Calculated properties

Crystal; Symmetry; System; Method; a_iso(¹⁴N) [MHz]; b(¹⁴N) in A∥ = a + 2b [MHz]; ¹⁴N NQCC [MHz]; Electric field gradient asymmetry parameter; Voronoi atomic spin population ρ [electrons]; Atomic s spin population ρs (PAW sphere) [electrons]
β-Si3N4; P63/m; Ti on Si's site next to a vacancy of N, charge -2, spin 1/2, on the N site with 3 Si at a mean 1.74 Å, about Cs symmetry, nucleus: N with 2 Si at 1.67 to 1.68 Å and 1 Ti at 2.00 Å, 2.0 Å from the atom with the most spin; HSE; -5.62; 0.66; 1.37; 0.65; 0.015; -0.002